First-principles data

formula	functional	distance between the Nb and F atoms of the reacting bond in the first reactant [Å]	MBO of the reacting Nb–F bond in reactant 1	Nb partial charge in the first reactant (Hirshfeld scheme) [e]	H–Cl bond length (reacting bond, second reactant) [Å]	H–Cl Mayer bond order in the second reactant (reacting bond)
the gas-phase protolysis NbClF4 + HCl → NbCl2F3 + HF	ωB97X-D3(BJ)	1.84	0.97	1.06	1.28	0.99